{"formula": "KNa2TlCl6", "sg": "R3, no. 146", "xc": "r2SCAN+rVV10", "field gradient Vzz (K) [×10²¹ V/m²]": 0.94, "field gradient's asymmetry (K)": 0.00, "quadrupole coupling size (K) [MHz]": 1.38, "highest NQR line (K) [MHz]": 0.689, "field gradient Vzz (Tl) [×10²¹ V/m²]": -0.92, "field gradient's asymmetry (Tl)": 0.00}
{"formula": "CaMg2Zn3", "sg": "P63/mmc", "xc": "r2SCAN", "mean Bader charge (Ca) [e]": 1.31, "mean Bader charge (Mg) [e]": 1.40, "mean Bader charge (Zn) [e]": -1.37}
{"formula": "Ba3Hf2VO9", "sg": "C2/m, no. 12", "xc": "r2SCAN+U", "electron density of states mass [m_e]": 5.3, "effective density of conduction states at 300 K [per cm³]": 3.1e+20, "distance to the next conduction band of its spin [eV]": 0.01, "hole mass [m_e]": 4.9, "hole density of states mass [m_e]": 5.0, "effective density of valence states at 300 K [per cm³]": 2.8e+20}
{"formula": "LaAg2Al4Si", "sg": "P4/nmm, no. 129", "xc": "r2SCAN", "nearest neighbours (Ag–Si) [Å]": 2.48, "nearest neighbours (Al–Si) [Å]": 2.59, "nearest neighbours (Ag–Al) [Å]": 2.61, "nearest neighbours (La–Si) [Å]": 3.32}